Task: estimate the PBEsol result for EuGe2-type calcium disilicide (space group P-3m1, no. 164).
Answer: lowest optical-branch frequency at the BZ center (negative for an imaginary mode) 186.9 1/cm

Task: estimate the MACE-MPA-0 (machine-learned potential) result for SnSi3C2Ge2 (space group P3m1, no. 156).
Answer: lowest optical-branch frequency at the BZ center (negative for an imaginary mode) 20.28 1/cm